| compound | space group | functional | result |
|---|---|---|---|
| Tl2Cu2PuS4 | C2/m | r2SCAN meta-GGA | nearest neighbours (Cu–S) 2.31 Å; nearest neighbours (Pu–S) 2.70 Å; nearest neighbours (Tl–S) 3.20 Å |
| ScTiZn2 | P4/mmm | r2SCAN meta-GGA | nearest neighbours (Sc–Zn) 2.80 Å; nearest neighbours (Ti–Zn) 2.80 Å |
| Zn4Y | I4/mmm | r2SCAN meta-GGA | nearest neighbours (Zn–Zn) 2.41 Å; nearest neighbours (Y–Zn) 2.94 Å |
| Ga4Zn3CuLa2 | P-4m2 | r2SCAN meta-GGA | nearest neighbours (Zn–Ga) 2.49 Å; nearest neighbours (Cu–Ga) 2.51 Å; nearest neighbours (La–Zn) 3.28 Å |
| Pd3RhY2Ge4 | P-4m2 | r2SCAN meta-GGA | nearest neighbours (Pd–Ge) 2.43 Å; nearest neighbours (Rh–Ge) 2.50 Å; nearest neighbours (Y–Ge) 3.15 Å |
| PtNb2Se2S4 | C2/m | r2SCAN+rVV10 | nearest neighbours (Pt–S) 2.33 Å; nearest neighbours (Pt–Se) 2.45 Å; nearest neighbours (Nb–S) 2.49 Å |
| Ga2CuCaBa2F14 | C2/c | r2SCAN meta-GGA | nearest neighbours (Ga–F) 1.86 Å; nearest neighbours (Cu–F) 1.87 Å; nearest neighbours (Ca–F) 2.26 Å; nearest neighbours (Ba–F) 2.68 Å |
| C13H13F3N2O2 | P-1 | r2SCAN+rVV10 | nearest neighbours (H–N) 1.02 Å; nearest neighbours (C–H) 1.08 Å; nearest neighbours (C–O) 1.23 Å; nearest neighbours (C–F) 1.35 Å; nearest neighbours (C–N) 1.37 Å; nearest neighbours (C–C) 1.39 Å |
| ThCr2Si2-type Ni2KSe2 | - | r2SCAN meta-GGA | nearest neighbours (Ni–Se) 2.39 Å; nearest neighbours (K–Se) 3.37 Å |
| Ba3AsN | Pnma | r2SCAN+rVV10 | nearest neighbours (Ba–N) 2.75 Å; nearest neighbours (Ba–As) 3.30 Å |
| Ca6Mg3Zn | P21/m | r2SCAN meta-GGA | nearest neighbours (Ca–Zn) 3.07 Å; nearest neighbours (Mg–Mg) 3.24 Å; nearest neighbours (Ca–Mg) 3.29 Å |
| laurionite (lead hydroxide chloride) | - | r2SCAN meta-GGA | nearest neighbours (O–H) 0.97 Å; nearest neighbours (Pb–O) 2.40 Å; nearest neighbours (H–Cl) 2.66 Å |
| Cm6ReO12 | R-3 | r2SCAN meta-GGA | nearest neighbours (Re–O) 1.94 Å; nearest neighbours (Cm–O) 2.27 Å |
| GdCmS3 | Pnma | r2SCAN meta-GGA | nearest neighbours (Gd–S) 2.76 Å; nearest neighbours (Cm–S) 2.78 Å |
| cobalt sulphate | I-4 | r2SCAN+U | nearest neighbours (S–O) 1.48 Å; nearest neighbours (Co–O) 1.96 Å |
| K2CeYO4 | P2/m | r2SCAN+U | nearest neighbours (Y–O) 2.31 Å; nearest neighbours (Ce–O) 2.40 Å; nearest neighbours (K–O) 2.78 Å |